First-principles data

* MoO2Cl2 adsorbed on hydroxylated anatase TiO2(001), with 4.7 terminal OH per nm², coverage 0.78 per nm², intact: r2SCAN+rVV10 (remark: distant slab atoms move, so it may depend on the cell's size; the real surface's reconstruction is left out) deformation energy of the surface 1.81 eV, deformation energy of the adsorbate 1.62 eV, interaction energy of the deformed adsorbate and surface -4.71 eV, nonlocal dispersion term of the adsorption energy -0.48 eV, zero-point energy change on adsorption 0.03 eV, highest harmonic wavenumber of the adsorbate 1010 cm-1
* atomic F adsorbed on Si0.5Ge0.5(100)-(2×1), with one Cl on each dimer atom, coverage 0.82 per nm²: r2SCAN+rVV10 (remark: one random arrangement of the alloy; a bond of the surface opens) deformation energy of the surface 2.09 eV, interaction energy of the deformed adsorbate and surface -6.13 eV, nonlocal dispersion term of the adsorption energy -0.09 eV, zero-point energy change on adsorption 0.06 eV, highest harmonic wavenumber of the adsorbate 825 cm-1
* ReO3Me adsorbed on α-cristobalite SiO2(101) with 4.9 single silanols per nm², coverage 0.61 per nm², intact: r2SCAN+rVV10 deformation energy of the surface 0.20 eV, deformation energy of the adsorbate 0.13 eV, interaction energy of the deformed adsorbate and surface -1.03 eV, nonlocal dispersion term of the adsorption energy -0.25 eV
* amorphous HfO₂ bearing 6.7 OH per nm², with adsorbed BH₃, coverage 0.84 per nm², intact: r2SCAN+rVV10 (remark: one small patch, and a learned potential made the glass) deformation energy of the surface 0.47 eV, deformation energy of the adsorbate 1.12 eV, interaction energy of the deformed adsorbate and surface -3.55 eV, nonlocal dispersion term of the adsorption energy -0.25 eV, zero-point energy change on adsorption 0.18 eV, highest harmonic wavenumber of the adsorbate 2445 cm-1
* Ti(OiPr)4 adsorbed on TiN(111), with a full layer of O in the places of the next N, coverage 0.68 per nm², intact: r2SCAN+rVV10 (remark: an idealized termination; a bond of the surface opens) deformation energy of the surface 1.76 eV, deformation energy of the adsorbate 0.63 eV, interaction energy of the deformed adsorbate and surface -4.46 eV, nonlocal dispersion term of the adsorption energy -0.84 eV
* ZnEt2 adsorbed on bare β-Si3N4(0001), coverage 0.67 per nm², intact: r2SCAN+rVV10 (remark: the surface is metastable, as it has a lower form; at best metastable, as a reacted form is lower in r2SCAN+rVV10) deformation energy of the surface 0.12 eV, deformation energy of the adsorbate 0.19 eV, interaction energy of the deformed adsorbate and surface -1.02 eV, nonlocal dispersion term of the adsorption energy -0.23 eV
* atomic O adsorbed on clean Ru(0001), coverage 0.99 per nm²: r2SCAN+rVV10 deformation energy of the surface 0.27 eV, interaction energy of the deformed adsorbate and surface -6.27 eV, nonlocal dispersion term of the adsorption energy -0.11 eV, zero-point energy change on adsorption 0.08 eV, highest harmonic wavenumber of the adsorbate 517 cm-1
* ZrCl4 adsorbed on bare Cu(100), coverage 0.99 per nm², intact: r2SCAN+rVV10 deformation energy of the surface 0.34 eV, deformation energy of the adsorbate 2.53 eV, interaction energy of the deformed adsorbate and surface -4.78 eV, nonlocal dispersion term of the adsorption energy -0.69 eV, zero-point energy change on adsorption 0.01 eV, highest harmonic wavenumber of the adsorbate 298 cm-1